r2SCAN meta-GGA gives N on O's site next to a vacancy of Ga in beta-Ga2O3 (space group C2/m) (charge +3, at a 4-fold site of Ga and a 3-fold site of O, C1 but nearly Cs symmetry, local vibrational mode: the highest of 3) (remark: its lab check passed, but had no case like this; the defect's name may not fit its relaxed structure) a harmonic vibrational wavenumber of 1056 1/cm and a localised-mode wavenumber in the harmonic approximation for ¹⁵N rather than ¹⁴N on the defect's N site of 1030 1/cm. r2SCAN+rVV10 predicts that a loss peak (mostly the O-H stretch of OH bonded to Hf; the lower in wavenumber of 2 such) in the infrared difference spectrum (after less before, reacting groups only, field normal to the surface, 20 cm-1 line width) of the step Hf-O-H* + ZrCl4 → Hf-O-ZrCl3* + HCl (earlier: HfCl4 binds at O-H and loses Cl as HCl, then H2O replaces the grafted group's Cl with OH, releasing HCl (three times)) on α-cristobalite SiO2(101) with 4.9 single silanols per nm² (1.6 nm² cell) (remark: such values missed their lab check in r2SCAN+rVV10; the product may have lower forms) has an ω_harm of 3805 1/cm. RPBE predicts that the complex formed by hydrogen in an interstitial position and a chlorine atom occupying a sulfur lattice site (H_i–Cl_S) in molybdenite (MoS2) (space group P63/mmc) (2H polytype, at the measured lattice, charge 0, Cs symmetry, local vibrational mode: the highest of 5, mainly a stretch of Mo-H) has a harmonic vibrational wavenumber of 2082 1/cm. r2SCAN+rVV10 predicts that a gain peak (mostly the symmetric C-H stretch of CH3 bonded to Ge) in the infrared difference spectrum (after less before, reacting groups only, field normal to the surface, 20 cm-1 line width) of the step SiH3CH3(g) → SiH3* + CH3* (at neighbouring atoms of two dimers in one row (bare Ge and bare Ge)) on Si(001)-2×1 with all other surface sites capped by H (slab model with a cell area of 2.4 nm²) (remark: the product may have lower forms) has an ω_harm of 3030 1/cm. PBEsol at r2SCAN's lattice predicts that the complex formed by hydrogen in an interstitial position and an oxygen-site vacancy (H_i–V_O) in monoclinic HfO2 (charge -1, at a 4-fold site of O, C1 symmetry, local vibrational mode: the 3rd highest of 3) (remark: may lie within the host's longitudinal optical band) has a harmonic vibrational wavenumber of 781 1/cm. PBEsol at r2SCAN's lattice predicts that interstitial carbon (C_i) in 4H-SiC (4H polytype, charge 0, Cs symmetry, local vibrational mode: the highest of 4, mainly a stretch of C-C) (remark: the ground state's spin is unsure) has a harmonic vibrational wavenumber of 1467 1/cm. RPBE at r2SCAN's lattice predicts that the complex formed by a titanium atom occupying a silicon lattice site and a carbon atom occupying a silicon lattice site (Ti_Si–C_Si) in β-Si3N4 (space group P63/m) (charge +1, C1 symmetry, local vibrational mode: the 2nd highest of 2) has a harmonic vibrational wavenumber of 1267 1/cm. HSE06 at r2SCAN's lattice gives the complex formed by hydrogen in an interstitial position and fluorine in an interstitial position (H_i–F_i) in bixbyite In2O3 (charge 0, C1 symmetry, local vibrational mode: the 2nd highest of 6, a bend or wag of H across its bond to O) a harmonic vibrational wavenumber of 992 1/cm. ωB97X-D3(BJ) gives gaseous BaF2 (name: barium difluoride) a harmonic frequency 1 of 3 (lowest to highest) of 94 1/cm, a harmonic frequency 2 of 3 (lowest to highest) of 424 1/cm and a harmonic frequency 3 of 3 (lowest to highest) of 447 1/cm. PBEsol at r2SCAN's lattice predicts that a vacancy of O next to interstitial H in HfSiO4 (space group I41/amd) (charge +1, Cs symmetry, local vibrational mode: the 2nd highest of 2, a bend or wag of H across its bond to Si, in a phonon gap) (remark: its lab check passed, but had no case like this; the H fills the vacancy) has a harmonic vibrational wavenumber of 708 1/cm. HSE06 at r2SCAN's lattice gives the complex formed by hydrogen in an interstitial position and a nitrogen-site vacancy (H_i–V_N) in 2H-AlN (charge 0, Cs symmetry, local vibrational mode: the 3rd highest of 3, a bend or wag of H across its bonds to Al and Al) a harmonic vibrational wavenumber of 1055 1/cm. rev-vdW-DF2 predicts that the band of the Si-O stretch of O bonded to three Mg and Si (one mode per cell) at the reacting site after the step O-H* + SiMe3(NMe2) → O-SiMe3* + HNMe2 on hydroxylated MgO(111), with 13.1 bridging OH per nm² (0.9 nm² cell) (remark: such values missed their lab check in r2SCAN+rVV10; the product may have lower forms) has an ω_harm of 938 1/cm.